Crystal  System  Functional  Remark  0/-1 CTL referenced to the 4H-SiC VBM [eV]  EC − ε(0/-1) of 4H-SiC [eV]  Trap energy ET − EV for the 0/-1 transition, with respect to the a-SiO2 valence band [eV]  (0/-1) charge transition level below the CBM of amorphous SiO2 [eV]
near-interface hydrogen interstitial in SiO2/4H-SiC(11-20)  1.8 Å into the amorphous SiO2 from interface 1, bonded to 1 O at charge +1, bonded to 1 O at charge -1  HSE06  one site in one model; a metastable level; the H stays a proton, with its electrons on the stack's own atoms; this method missed its lab check  1.47  1.66  3.84  3.63